DFT results

amorphous SiO2 surface at a coverage of 4.1 OH per nm², Si atom (in ClSi; bonded to Cl, and to 3 O of the surface) of the adsorbed product of the step O-H* + (O)2SiCl2* → (O)3SiCl* + HCl (earlier: SiCl4 binds at O-H and loses Cl as HCl, then the grafted group loses Cl as HCl to another O-H), areal coverage of 0.69 per square nanometer by r2SCAN ΔSCF on r2SCAN+rVV10 geometries (remark: its lab check passed, but had no case like this; one small patch, and a learned potential made the glass; the surface is metastable, as it has a lower form; the product may have lower forms) → Si 2p3/2 binding energy (referenced to the vacuum level of the adsorbate-free surface, calibrated to one measured line) 109.19 eV, XPS chemical shift of Si 2p3/2 from the substrate component 0.33 eV, initial-state contribution to the Si 2p3/2 core-level shift relative to the substrate peak 0.35 eV, Si 2p3/2 core-level shift from the substrate line (final-state part only) -0.02 eV
Si(100)-(2×1), with one H on each dimer atom, surface Si atom (bonded to H and 2 Si, and to S of the adsorbate; 0.1 Å above the adsorbate-free surface's top heavy atom) beside reacted SO2 (inserted into a surface Si-Si bond), coverage 0.85 per nm² by PBEsol ΔSCF on r2SCAN+rVV10 geometries (remark: its lab check passed, but had no case like this; other products may be lower) → Si 2p3/2 binding energy (referenced to the vacuum level of the adsorbate-free surface, calibrated to one measured line) 104.32 eV, XPS chemical shift of Si 2p3/2 from the substrate component 0.33 eV
β-Si3N4(10-10) with 4.5 NH2 and 4.5 NH per nm², surface Si atom (bonded to 4 N; 3.2 Å below the surface's top heavy atom; one of 6 alike) by PBEsol ΔSCF on r2SCAN+rVV10 geometries (remark: its lab check passed, but had no case like this) → vacuum-referenced Si 2p3/2 core-level binding energy calibrated against one experimental peak 105.42 eV
clean NiSi(010) (Pnma setting, b the shortest axis), surface Si atom (bonded to 4 Ni, and to Ga of the adsorbate; 0.1 Å above the adsorbate-free surface's top heavy atom) beside reacted GaMe3 (split into CH3Ga (on Ni and Si) and 2 × CH3 (on Si)), areal coverage of 0.89 per square nanometer by RPBE ΔSCF on r2SCAN+rVV10 geometries (remark: its lab check passed, but had no case like this; the thin slab distorts; the surface is metastable, as it has a lower form; other products may be lower) → Si 2p3/2 core-level binding energy (CLBE, Fermi-level reference, aligned to one measured peak) 99.09 eV, XPS chemical shift of Si 2p3/2 from the substrate component -0.59 eV
clean CoSi2(111) with the surface stacking sequence Si/Co/Si, surface Si atom (bonded to 3 Co, and to O of the adsorbate; level with the adsorbate-free surface's top heavy atom) beside intact adsorbed NO, areal coverage of 0.91 per square nanometer by PBEsol ΔSCF on r2SCAN+rVV10 geometries (remark: its lab check passed, but had no case like this) → Si 2p3/2 core-level binding energy (CLBE, Fermi-level reference, aligned to one measured peak) 99.66 eV, XPS chemical shift of Si 2p3/2 from the substrate component 0.09 eV
gaseous aminotrimethylsilane (SiMe3(NH2)), Si atom (bonded to N and 3 C), isolated-molecule calculation by RPBE ΔSCF on r2SCAN+rVV10 geometries → vacuum-referenced Si 2p3/2 core-level binding energy calibrated against one experimental peak 105.96 eV, ΔBE(Si 2p3/2) vs. gas-phase SiH4 (reference Si bonded to 4 H) -1.14 eV
Ru(0001) surface with a 1/4 ML p(2×2) oxygen adlayer in hcp hollow sites, Si atom (bonded to H and 3 C) of intact adsorbed SiHMe3, areal coverage of 0.99 per square nanometer by PBEsol ΔSCF on r2SCAN+rVV10 geometries (remark: its lab check passed, but had no case like this; at best metastable, as a reacted form is lower) → Si 2p3/2 core-level binding energy (CLBE, Fermi-level reference, aligned to one measured peak) 100.28 eV